Computed values

We ran r2SCAN on an O atom (bonded to 2 Ga and 1 Zn; 3.55 Å from the defect) at interstitial H (charge -1; as H on metal; nearest metals Zn at 1.6 Å, In at 1.9 Å, Zn at 2.9 Å, In at 3.1 Å and Ga at 3.2 Å) in amorphous phase of InGaZnO4 (270 K/ps quench) (remark: not checked against measurements; a learned potential made the glass; usually not the lowest form at this charge; without the cell's charged background, about 0.2 eV higher per unit of positive charge; with the core hole its sign may differ) and found that its O 1s binding energy shift in the initial-state approximation, relative to the O mean in the pristine film is -0.61 eV and its defect-induced initial-state shift in the O 1s binding energy of the same atom is -0.17 eV.